According to HSE06-D3(BJ)//r²SCAN+rVV10, the reaction O-H* + HfCl4 → O-HfCl3* + HCl at a full inhibitor layer of pinacolborane (bound by HBpin + H* → BC6H12O2* + H2; 3.3 per nm²) on a-HfO2 with a surface OH coverage of 6.7 per nm² (surface cell area 1.19 nm²) (remark: not checked against measurements; from a constrained structure, not a true saddle; one patch of a glass that a learned potential made; the true top may be higher) has a transition-state energy relative to the separated reactants of 1.46 eV, an E_TS − E_IS, with the adsorbed state as initial state (IS) of 1.97 eV and a ΔE_TS = E_TS(with inhibitor) − E_TS(without inhibitor), best site on each surface of 3.22 eV.
According to optB88-vdW//r²SCAN+rVV10, the reaction Mo(MeCp)(CO)2(NO) → O* + C8H7MoNO2* (Mo(MeCp)(CO)2(NO) = dicarbonyl(methylcyclopentadienyl)(nitrosyl)molybdenum) at a full inhibitor layer of butanethiol (bound by BuSH → C4H9S* + ½ H2; 6.1 per nm²) on bare W(110) slab (surface cell area 1.48 nm²) (remark: not checked against measurements; a structure isn't fully relaxed; from a constrained structure, not a true saddle; the inhibitors move aside, over an unknown barrier) has a transition-state energy relative to the separated reactants of 4.51 eV and an E_TS − E_IS, with the adsorbed state as initial state (IS) of 5.09 eV.